First-principles data

Formula  Case  Method  Result
gaseous Ge(NMe2)3(OH)  -  PBE0-D3(BJ)  molecular dipole 1.24 D; highest occupied molecular orbital (HOMO) energy -5.87 eV; calculated ΔE_HOMO-LUMO 5.57 eV; zero-point energy (ZPE) 685.1 kJ mol⁻¹; S⦵(298 K) 540 J/(mol K); ω of the strongest IR band (harmonic) 2967 cm⁻¹
gaseous ZrCl2(OH)2  name: dichlorodihydroxozirconium  ωB97M-V without VV10//ωB97X-D3(BJ)  μ_tot 3.86 D
gaseous PdO  name: palladium monoxide  ωB97M-V without VV10//ωB97X-D3(BJ)  μ_tot 4.31 D
gaseous YCl3(OMe2)  -  PBE0-D3(BJ)  molecular dipole 6.02 D; highest occupied molecular orbital (HOMO) energy -8.54 eV; calculated ΔE_HOMO-LUMO 7.63 eV; zero-point energy (ZPE) 223.0 kJ mol⁻¹; S⦵(298 K) 466 J/(mol K); ω of the strongest IR band (harmonic) 363 cm⁻¹
gaseous WOF4(NHMe2)  -  PBE0-D3(BJ)  molecular dipole 5.03 D; highest occupied molecular orbital (HOMO) energy -8.85 eV; calculated ΔE_HOMO-LUMO 5.80 eV; zero-point energy (ZPE) 286.7 kJ mol⁻¹; S⦵(298 K) 445 J/(mol K); ω of the strongest IR band (harmonic) 664 cm⁻¹
isolated Sr⁰–Rh⁰ atom pair  lowest electronic state found, positive if the Rh end is positive  scalar-relativistic r²SCAN  electric dipole moment μ(r = 0.3 Å) 3.24 D; electric dipole moment μ(r = 0.35 Å) 4.42 D; electric dipole moment μ(r = 0.4 Å) -1.23 D; electric dipole moment μ(r = 0.45 Å) -0.28 D; electric dipole moment μ(r = 0.5 Å) 1.77 D; electric dipole moment μ(r = 0.6 Å) -1.81 D
gaseous CuCp(PH3)  name: (cyclopentadienyl)(phosphine)copper  ωB97M-V without VV10//ωB97X-D3(BJ)  μ_tot 4.02 D
gaseous MgCl(NHtBu)  name: (tert-butylamido)chloromagnesium  ωB97M-V without VV10//ωB97X-D3(BJ)  μ_tot 2.92 D
an isolated pair of neutral Ga and Y atoms  lowest electronic state found, positive if the Y end is positive  scalar-relativistic r²SCAN  electric dipole moment μ(r = 0.3 Å) 2.59 D; electric dipole moment μ(r = 0.35 Å) 2.44 D; electric dipole moment μ(r = 0.4 Å) 0.50 D; electric dipole moment μ(r = 0.45 Å) 3.39 D; electric dipole moment μ(r = 0.5 Å) 2.81 D; electric dipole moment μ(r = 0.6 Å) 4.01 D
gaseous C2H5Br  name: bromoethane  ωB97M-V without VV10//ωB97X-D3(BJ)  μ_tot 2.07 D; rotationally averaged electronic polarisability in the static limit 7.38 Å³
gaseous CoBr  -  PBE0-D3(BJ)  molecular dipole 4.69 D; highest occupied molecular orbital (HOMO) energy -6.16 eV; calculated ΔE_HOMO-LUMO 3.11 eV; zero-point energy (ZPE) 1.9 kJ mol⁻¹; S⦵(298 K) 254 J/(mol K); ω of the strongest IR band (harmonic) 313 cm⁻¹
gaseous RhHClI(PF3)2  -  ωB97X-D3(BJ)  μ_tot 4.60 D
gaseous C2F3  name: trifluorovinyl radical  ωB97M-V without VV10//ωB97X-D3(BJ)  μ_tot 0.40 D
gaseous SiCl(CH3)2(OCH3)  -  ωB97X-D3(BJ)  μ_tot 1.84 D
gaseous Zr(OMe)4  -  PBE0-D3(BJ)  molecular dipole 0.03 D; highest occupied molecular orbital (HOMO) energy -7.53 eV; calculated ΔE_HOMO-LUMO 7.26 eV; zero-point energy (ZPE) 433.3 kJ mol⁻¹; S⦵(298 K) 524 J/(mol K); ω of the strongest IR band (harmonic) 1214 cm⁻¹
gaseous SbFBr2  name: dibromofluoroantimony  ωB97M-V without VV10//ωB97X-D3(BJ)  μ_tot 2.65 D
gaseous Nb(NtBu)Me3  -  PBE0-D3(BJ)  molecular dipole 0.06 D; highest occupied molecular orbital (HOMO) energy -7.07 eV; calculated ΔE_HOMO-LUMO 6.10 eV; zero-point energy (ZPE) 602.4 kJ mol⁻¹; S⦵(298 K) 513 J/(mol K); ω of the strongest IR band (harmonic) 1329 cm⁻¹
gaseous InC9F6H16NO2, the monomer of In2(C7H10F6NO2)2(Me)4 (C7H10F6NO2 has SMILES COCCNCC([O-])(C(F)(F)F)C(F)(F)F)  from the crystal with space group P21/c, 2 formula units per primitive cell  rev-vdW-DF2  total dipole moment μ_tot 8.80 D; lowest harmonic wavenumber 17 cm⁻¹
gaseous W2F8S2, the dimer of WSF4  from the crystal with space group Pca21, 8 formula units per primitive cell  rev-vdW-DF2  total dipole moment μ_tot 0.00 D; lowest harmonic wavenumber 56 cm⁻¹
gaseous NbF4(NHMe)  name: tetrafluoro(methylamido)niobium  ωB97M-V without VV10//ωB97X-D3(BJ)  μ_tot 3.10 D
gaseous tBuOH  name: tert-butanol  ωB97M-V without VV10//ωB97X-D3(BJ)  μ_tot 1.61 D; rotationally averaged electronic polarisability in the static limit 8.63 Å³
isolated Au⁰–Bi⁰ atom pair  lowest electronic state found, positive if the Bi end is positive  scalar-relativistic r²SCAN  electric dipole moment μ(r = 0.45 Å) 1.17 D; electric dipole moment μ(r = 0.5 Å) 0.97 D; electric dipole moment μ(r = 0.6 Å) 1.97 D; electric dipole moment μ(r = 0.7 Å) 1.98 D; electric dipole moment μ(r = 0.8 Å) 2.19 D; electric dipole moment μ(r = 0.9 Å) 2.41 D
isolated Zr⁰–In⁰ atom pair  lowest electronic state found, positive if the In end is positive  scalar-relativistic r²SCAN  electric dipole moment μ(r = 2.2 Å) -1.97 D; electric dipole moment μ(r = 2.4 Å) -2.32 D; electric dipole moment μ(r = 2.6 Å) -2.51 D
gaseous GeH2F2  name: difluorogermane  ωB97M-V without VV10//ωB97X-D3(BJ)  μ_tot 2.75 D